Crystal	Symmetry	System	Method	Remark	Result	experiment
La2Pd2Tl	P4/mbm	-	AM05	doubtful	DOS within ~0.2 eV of EF 0.559 states/eV per atom	-
Ti3Co4Ag	P3m1	-	PBEsol	-	DOS within ~0.2 eV of EF 1.228 states/eV per atom; spin polarization near the Fermi level -42.50 %; largest on-site spin moment 1.728 Bohr magnetons	-
ordered Hf0.5Zr0.5N	P-6m2	P-6m2 symmetry prior to optimization	PBEsol	-	DOS within ~0.2 eV of EF 0.261 states/eV per atom	-
Nb3Se2	I4/mmm	(001) plane strained biaxially by +1%	r2SCAN+D3(BJ)	-	DOS within ~0.2 eV of EF 0.408 states/eV per atom; strain-induced change in total energy 4.127 meV/atom; average in-plane stress (σxx + σyy)/2 (tensile > 0) 3.670 GPa	-
CoNi5In2	I4/mmm	-	PBEsol+SOC	-	DOS within ~0.2 eV of EF 1.101 states/eV per atom; largest on-site spin moment 1.363 Bohr magnetons; largest orbital moment magnitude on any atom 0.128 Bohr magnetons	-
Pt2Co2GeSi3	Pm	-	PBEsol	-	DOS within ~0.2 eV of EF 0.230 states/eV per atom	-
NbVRu4Zn2	P4/mmm	+1% [110] uniaxial strain	r²SCAN	-	DOS within ~0.2 eV of EF 0.575 states/eV per atom; strain-induced change in total energy 1.366 meV/atom; applied uniaxial stress (σ > 0 for tension) 3.074 GPa	-
RuRh	P-3m1	uniaxial strain ∥ [11-20]: +3%, transverse dimensions constant	r²SCAN	-	DOS within ~0.2 eV of EF 1.220 states/eV per atom; strain-induced change in total energy 18.04 meV/atom; applied uniaxial stress (σ > 0 for tension) 13.82 GPa	-
Ir2Pd2SbAs	P4mm	-	vdW-DF-cx	-	DOS within ~0.2 eV of EF 0.148 states/eV per atom	-
CrRh4	I4/m	-	PBEsol+SOC	-	DOS within ~0.2 eV of EF 1.117 states/eV per atom; largest on-site spin moment 1.989 Bohr magnetons; largest orbital moment magnitude on any atom 0.018 Bohr magnetons	-
Sr2ZrPt3Sb4	P-4m2	(001) plane strained biaxially by -1.2%	TM	-	DOS within ~0.2 eV of EF 0.453 states/eV per atom; strain-induced change in total energy 2.154 meV/atom; average in-plane stress (σxx + σyy)/2 (tensile > 0) -1.216 GPa	-
In2NP	P4/nmm	under 2 GPa	LAK	-	DOS within ~0.2 eV of EF 0.069 states/eV per atom	-
Ru3Te4	R-3m	-	OFR2	-	DOS within ~0.2 eV of EF 0.786 states/eV per atom	-
HfTa2C	Cmmm	+1% [100] uniaxial strain	SG4	-	DOS within ~0.2 eV of EF 0.489 states/eV per atom; mean Fermi speed 4.239 10⁵ m/s; strain-induced change in total energy 1.569 meV/atom; applied uniaxial stress (σ > 0 for tension) 3.209 GPa	-
FeMn3Ni3	R3m	-	r²SCAN	doubtful: a missing or small moment may come from starting with too little spin, or none	DOS within ~0.2 eV of EF 1.433 states/eV per atom	-
TiNbN2	P4/mmm	(001) plane strained biaxially by +1.6%	LAK	-	DOS within ~0.2 eV of EF 0.473 states/eV per atom; mean Fermi speed 7.758 10⁵ m/s	-
Ni5AlAs	P4/mmm	-	PBEsol	-	DOS within ~0.2 eV of EF 0.194 states/eV per atom	-
CaLaPt2Si4	Amm2	lattice fixed to that of CaLaNi2Si4	r²SCAN	-	DOS within ~0.2 eV of EF 0.335 states/eV per atom; G_Hill 67.10 GPa; Hill-averaged Young's modulus 178.6 GPa; Poisson's ratio (Hill) 0.331; longitudinal sound velocity vl (polycrystalline) 5.714 km/s; transverse sound velocity vt of the polycrystalline aggregate 2.872 km/s	-
CoNi2Si3	P4/mmm	-	WC	-	DOS within ~0.2 eV of EF 0.438 states/eV per atom	-
Ru3Pt	Imm2	+4.5% [100]/[010] shear strain	r2SCAN+SOC	-	DOS within ~0.2 eV of EF 1.025 states/eV per atom; mean Fermi speed 3.856 10⁵ m/s	-
ZnSc2CSn	P4/mmm	-	WC	-	DOS within ~0.2 eV of EF 0.201 states/eV per atom	-
Ca2IrZnC	P4/mmm	under 5 GPa	MGGAC	-	DOS within ~0.2 eV of EF 0.418 states/eV per atom	-
Y4SnSbS2	P2/m	-	vdW-DF3-opt2	-	DOS within ~0.2 eV of EF 0.395 states/eV per atom	-
Sc2AsSe	Pmmn	-	HSE06	-	DOS within ~0.2 eV of EF 0.280 states/eV per atom; G_Hill 59.59 GPa; Hill-averaged Young's modulus 146.2 GPa; Poisson's ratio (Hill) 0.226; longitudinal sound velocity vl (polycrystalline) 5.816 km/s; transverse sound velocity vt of the polycrystalline aggregate 3.459 km/s	-
SiSe2 (silicon diselenide)	P63/mmc	-	BEEF-vdW	doubtful: it relaxed to a cell whose proportions differ from the given one's by over 8%	DOS within ~0.2 eV of EF 0.357 states/eV per atom; E − E(C2221) 398.4 meV/atom	-
Hf4MnFe3	P4/mmm	at 4 GPa	LDA	-	DOS within ~0.2 eV of EF 0.638 states/eV per atom; largest on-site spin moment 0.000 Bohr magnetons	-
Ta2Fe3Al	P4/mmm	-	optB88-vdW	-	DOS within ~0.2 eV of EF 0.682 states/eV per atom; spin polarization near the Fermi level 64.18 %; largest on-site spin moment 0.974 Bohr magnetons	-
Ti4VIn3	I4/mmm	-	optB86b-vdW	-	DOS within ~0.2 eV of EF 0.645 states/eV per atom	-
Y2Ru3Cu	R-3m	(0001) plane strained biaxially by +3.6%	revTPSS	-	DOS within ~0.2 eV of EF 1.183 states/eV per atom	-
SnTe (tin(II) telluride)	P63/mmc	-	LDA	-	DOS within ~0.2 eV of EF 0.209 states/eV per atom; mean Fermi speed 7.104 10⁵ m/s	-
D019 Fe3Ga	P63/mmc	parallel spin alignment	LDA	-	DOS within ~0.2 eV of EF 1.073 states/eV per atom; spin polarization near the Fermi level 15.55 %; largest on-site spin moment 1.767 Bohr magnetons	Fe3Ga (Fm-3m): ordered moment = 1.5 μB (for Fe, 298 K, site A)
V2NbGa2	P4/mbm	-2.4% [110] uniaxial strain	PBEsol	-	DOS within ~0.2 eV of EF 0.497 states/eV per atom; strain-induced change in total energy 6.530 meV/atom; applied uniaxial stress (σ > 0 for tension) -6.100 GPa	-